Calculated properties

According to PBEsol+D3(BJ), a neutral vacant Sb site (site 1 of 6) in Sb6SeTe8 [P1, no. 1] (30-atom cell) has a computed width of the largest electronic gap close to EF of 0.230 eV and a computed ε(lowest unoccupied) − ε(highest occupied) of 0.000 eV.
According to PBEsol+D3(BJ), the (110) face of chalcopyrite BeSnAs2 (7.9 Å film) has a CBM depth below vacuum of 4.5 eV.
According to HSE03, the (111) face of cuprous oxide (Cu2O) [Pn-3m, no. 224] (12.5 Å film) has a computed min. direct gap of 1.506 eV. As measured, bulk Cu2O (Pn-3m) has a band gap of 2.2 eV (direct).
At the r2SCAN+D4 level, a sheet of In6TeSSe4 [Cm] (1 layer) shows a computed min. direct gap of 1.956 eV.